We ran r²SCAN+rVV10 on a neutral Ir vacancy (VIr) in CoIrZr2 in R-3m (32-atom cell, from the pure elements) (remark: doubtful: it includes the strain energy of another functional's geometry) and found that its formation energy is 2.92 eV.